Task: estimate the SG4 result for a neutral Pd-on-Ge antisite defect in Sr<sub>2</sub>Pd<sub>3</sub>Ge [R-3m, no. 166] (24-atom simulation cell, with respect to the elemental phases).
Answer: defect formation energy 0.3 eV

Q: What does HSE06 give for LaCoIr [Imma, no. 74] (remark: doubtful: the cells may be in different spin or electronic states, so their differences needn't come from the stated change)?
A: The LaIr<sub>2</sub>–LaCo<sub>2</sub> mixing energy (Fd-3m endmembers as reference) is 181.2 meV per atom.

Q: What does r2SCAN give for a Bi substitutional on Mn (site 1 of 2) in MgCuMn<sub>3</sub>O<sub>8</sub> [C2/m, no. 12] (1-in-6 replacement) (remark: doubtful: it includes the strain energy of another functional's geometry)?
A: The energy of substitution is 1.5 eV.

Q: What does HSE06 give for Ti<sub>3</sub>TaRu<sub>2</sub> [P4/mmm, no. 123]?
A: The electronic density of states near the Fermi level (within about 0.4 eV) is 0.484 states/eV per atom.